Calculated properties

La6Cu5Al (Cmmm) by DFT (r2SCAN) => interband ε2 (3 eV) 8.8, interband ε2 (5 eV) 7.3